Simulation summary

Calculations on diffusion of tin in bulk molybdenum with RPBE (remark: the same calculation in r2SCAN missed its lab check) yield an E_m(Sn_Mo–V_Mo) of 1.58 eV.